Calculated properties

formula  method  remark  0 K thermochemical threshold energy [eV]
Cl-atom loss on electron ionization of gaseous NiCl$_{2}$(NH$_{3}$) (products: NiCl(NH$_{3}$)⁺ + Cl + 2 e⁻)  CCSD(T)//ωB97X-D3(BJ)  not checked against measurements  11.19
the gas-phase dissociative ionization e⁻ + V(OiPr)3 → V(OiPr)2 + OiPr⁺ (rearranged) + 2 e⁻  B2GP-PLYP-D3(BJ)//ωB97X-D3(BJ)  not checked against measurements  9.14
gas-phase dissociative electron attachment e⁻ + WO(NMe2)2 → WO(NMe2) + NMe2⁻  r²SCAN-D4//ωB97X-D3(BJ)  not checked against measurements  3.58
gas-phase dissociative electron attachment e⁻ + Ti(NH2)(NMe2) → Ti(NH2)⁻ + NMe2  CCSD(T)//ωB97X-D3(BJ)  not checked against measurements; a structure keeps a stray imaginary mode  2.95